interstitial O atom in the vicinity of the a-ZrO₂/a-SiO₂ interface, within amorphous ZrO₂, 0.6 Å off interface 1, attached to 2 O in charge state q = +2, to 2 Si and 1 Zr in charge state q = -2 by DFT-HSE06 (remark: one site in one model; a metastable level; the defect moves or rebonds away from this site; this method missed its lab check) => (+1/0) charge transition level above the a-ZrO₂ VBM 1.57 eV, EC − Et (+1/0, a-ZrO₂) 3.49 eV, (+1/0) charge transition level above the a-SiO₂ VBM 2.33 eV, EC − Et (+1/0, a-SiO₂) 5.14 eV
an O vacancy with added 2 H near the interface of amorphous ZrO2 on amorphous Al2O3, 0.1 Å into the amorphous Al2O3 from interface 1 by DFT-r2SCAN (remark: one site in one model; the passivant doesn't stay bonded at the defect; the defect moves or rebonds away from this site; its depth differs with its charge; the same calculation in HSE06 missed its lab check) => (+4/0) charge transition level above the a-ZrO₂ VBM 2.67 eV